compound & space group & system & theory & remark & result & lab value \\
\hline
silicon dioxide & P1, triclinic & point defect N_O (site 1 of 8), 1 in 16 & DFT (PBE) & - & total spin moment ms of the cell 1 μB; maximum local spin moment 0.544 μB & - \\
Sn7Ge3Si2 & P3m1 & Ga substituting for Sn (site 5 of 7), 4.76% Ga & DFT (PBE) & - & calculated ε(lowest unoccupied) − ε(highest occupied) 0.000 eV & - \\
Pb3SO6 & P21/m & sheet, 2 layers & optB88-vdW & - & calculated lowest direct bandgap 2.870 eV & - \\
zinc blende SiGe & - & - & DFT (PBEsol) & - & volume per atom 21.4 A^3/atom & - \\
Na-Li-Pt compound NaLiPt4 & F-43m, cubic & point defect Pb_Na, 1 in 4 & r2SCAN meta-GGA & - & near-Fermi-level density of states (DOS, window half-width ≈ 0.4 eV) 0.347 states/eV per atom & - \\
potassium sodium gold antimonide (K2NaAu3Sb2) & R-3m, rhombohedral & - & DFT (PBE) & doubtful: the cell and its end members may not have kept one structure & excess enthalpy over a mechanical mixture of R-3m K3Au3Sb2 and R-3m Na3Au3Sb2 46.48 meV/atom & - \\
ruthenium cobalt silicide (RuCoSi4) & C2/m, monoclinic & - & MACE-MPA-0 (machine-learned potential) & - & polycrystalline shear modulus in the Voigt-Reuss-Hill approximation 46.21 GPa; Hill-averaged Young's modulus 126.9 GPa; Poisson's ratio (Voigt–Reuss–Hill average) 0.374; polycrystalline longitudinal sound velocity 6.489 km s⁻¹; transverse sound velocity vt of the polycrystalline aggregate 2.915 km s⁻¹; θD^el 407.5 K & - \\
zinc blende scandium mononitride & F-43m, cubic & (110) facet, 6.8 Å film & r2SCAN meta-GGA & - & calculated lowest direct bandgap 2.110 eV & bulk ScN (rock-salt, Fm-3m): smallest direct gap = 2.1 eV \\